r2SCAN0 predicts that tetragonal Cs2Hg6S7 [P4_2nm] (geometry optimized at the r²SCAN+rVV10 level) has a calculated direct gap Eg^dir of 2.35 eV. Experiment gives it a band gap of 1.64 eV (direct).
r²SCAN predicts that hexagonal Mo5Ge3 [P6_3/mcm] has a volume per atom of 15 Å3/atom.